Within r²SCAN with HSE06 band edges, an oxygen vacancy defect in MgTa₂O₆ in Pbcn (site 8d at 0.08 0.12 0.59) is found to have an emission bandwidth at 300 K for hole capture by a center of charge +1 of 0.70 eV.